1. orthorhombic HfRhSi₂ in Pmn2₁: PET-OMat-S (machine-learned potential) (remark: without LO-TO splitting) highest Γ-point phonon frequency 374 cm^-1